| Crystal | Space group | System | Theory | Result |
|---|---|---|---|---|
| Ca2SrSb2 | P-3m1, #164 | - | HSEsol | calculated band gap 1.65 eV |
| antifluorite dimagnesium carbide | - | (111) surface | DFT-r2SCAN | ionisation energy 3.01 eV |
| wurtz-stannite CdCu2SiSe4 | - | (010) surface | the study of adsorption in HSE06 (starting from r²SCAN's structures) | hydrogen adsorption energy calculated with the HSE06 hybrid functional 1.50 eV |
| Bi2Ag2Ca | P4/nmm, #129 | (102) surface | DFT-r2SCAN | surface energy σ 0.40 J/m^2 |